DFT results

Crystal; Space group; Case; Functional; Remark; E_vac − E_CBM [eV]
InAl4Sb5; I-4; (100)-oriented surface, film thickness 9.8 Å; DFT (PBEsol); -; 4.18
Pb3S2I2; -; (110)-oriented film, roughly 12 angstroms thick, using the ordered phase's crystallographic axes, outermost lead atoms replaced by tin; r2SCAN meta-GGA; -; 3.66
Zn2ZrF8; C2/m; (001) surface, 12.8 Å film; optB86b-vdW; -; 3.71
Cs2Po5; C2/m; (001)-oriented surface, film thickness 10.6 Å; vdW-DF-C09; -; 2.77
B2CS; I-42d; (110) surface, 7.3 Å film; r2SCAN meta-GGA; -; 4.24
CoPTe; P213; (001)-oriented surface, film thickness 5.8 Å; r2SCAN meta-GGA; -; 4.57
AgIn2Te3I; Cm; (010)-oriented surface, film thickness 8.9 Å; r2SCAN meta-GGA; -; 3.94
VSn2Se6; C2/m; two-dimensional structure, 2L; HSE06+D3(BJ); doubtful: this k-mesh is coarse for a metal; 5.82
CsTlCu2Cl4; I222; (100)-oriented surface, film thickness 18.4 Å; DFT (PBEsol); -; 2.74
Cs2PdBi2; Cmcm; (010)-oriented surface, film thickness 7.6 Å; HSE12; -; 1.54
BaPtTe; P63/mmc; (11-20) surface, 6.9 Å film; HSE06 hybrid DFT; -; 2.79
Ag2Al2SSe3; C2; (100)-oriented surface, film thickness 16.3 Å; DFT (PBEsol); -; 4.75
Cs2LiCrBr6; P-3m1; (10-10)-oriented surface, film thickness 12.9 Å; DFT (PBEsol); -; 3.57
Pb4S3Se; Pmmn; (100)-oriented surface, film thickness 4.2 Å; HSE06 hybrid DFT; -; 2.87
RbTlAu2I4; I222; (010)-oriented surface, film thickness 12.8 Å; r2SCAN+rVV10; -; 3.18
rubidium tin trichloride; Amm2; (010)-oriented surface, film thickness 15.2 Å; DFT (PBEsol); doubtful: the cells may differ in a second way, such as a distortion that only some of them made, so their differences needn't come from the stated change; 3.08
Li2BrI; I-42d; (110)-oriented surface, film thickness 4.3 Å; HSE06 hybrid DFT; -; 1.79
BaRuIrGe2; I-4m2; (100)-oriented surface, film thickness 8.5 Å; TASK; -; 3.38
MgHgTe2; Pmn21; (100)-oriented surface, film thickness 9.2 Å; SCAN+rVV10; -; 3.97
Ge3Se2Te; P21/m; (010) surface, 8.1 Å film; r2SCAN meta-GGA; -; 4.20
LaBiO3; P21/c; (010)-oriented surface, film thickness 6.3 Å; HSE06 hybrid DFT; -; 1.79
ThNI; P4/nmm; sheet, 1 layer; MS2; -; 3.15
Cs2SiH6; P-3m1; (11-20)-oriented surface, film thickness 11.5 Å; PBEsol+D3; -; 1.62
Ag2CdP2S6; C2/c; sheet, 1 layer; HSE03; -; 3.65